First-principles data

According to r2SCAN+D3(BJ)-ATM, the (11$\bar{2}$0) face of corundum-type V$_{2}$O$_{3}$ (R$\bar{3}$c) (4.8 Å slab) (remark: doubtful: it includes the strain energy of another functional's geometry) has a surface formation energy of 1.7 J/m². At the DFT-r2SCAN level, the (001) surface of Sc6MnGa5 (Immm) (13.9 Å film) shows a surface formation energy of 1.3 J/m². At the r2SCAN+rVV10 level, the (10-11) surface of CoAs2O6 (P-31m) (12.1 Å film) (remark: not the ground state; doubtful: it includes the strain energy of another functional's geometry) shows a surface formation energy of 1.3 J/m². At the MS-B86bl level, the (11-20) surface of Ag3Cu2Al3 (P3m1) (7.1 Å film) (remark: doubtful: it includes the strain energy of another functional's geometry) shows a surface formation energy of 1.0 J/m². According to optPBE-vdW, the (11$\bar{2}$0) face of GaB$_{3}$N$_{3}$P (P3m1) (4.3 Å slab) (remark: doubtful: it includes the strain energy of another functional's geometry) has a surface formation energy of 0.7 J/m². According to DFT-r2SCAN, the (10$\bar{1}$0) face of TiNb$_{2}$Mo$_{4}$Al (R$\bar{3}$m) (5.2 Å slab) has a surface formation energy of 2.7 J/m². According to DFT-r2SCAN, the (110) surface of MnFe2Co3 (P4/mmm) (8.0 Å film) has a surface formation energy of 2.7 J/m². At the DFT-r2SCAN level, the (010) surface of InGa2AlO6 (C2/c) (9.0 Å film) shows a surface formation energy of 1.3 J/m². Experiment gives Bi (phase not stated) a mean surface energy of 0.55 J/m² (523 K). At the GAM level, the (10$\bar{1}$1) face of Bi (P6$_{3}$/mmc) (7.7 Å slab) shows a surface formation energy of 0.4 J/m². When Fe (Im-3m) is measured, the mean surface energy is 1.95 J/m². According to DFT (LDA), the (1 1 1) face of Fe (Fm$\bar{3}$m) (7.9 Å slab) (remark: doubtful: it includes the strain energy of another functional's geometry) has a surface formation energy of 3.5 J/m². According to MACE-MPA-0 (machine-learned potential), the (11-20) surface of WRuNiSi3 (R3m) (5.8 Å film) has a surface formation energy of 1.6 J/m². According to optB88-vdW, the (10$\bar{1}$0) face of hcp Ba (P6$_{3}$/mmc) (11.3 Å slab) (remark: doubtful: it includes the strain energy of another functional's geometry) has a surface formation energy of 0.4 J/m².